First-principles data

1. Mg5ZnSi2O10 in C2/m: DFT (PBE) mean separation ⟨d⟩ between zinc and its 5 closest neighbors 2.189 Å, mean separation ⟨d⟩ between magnesium and its 5 closest neighbors 2.106 Å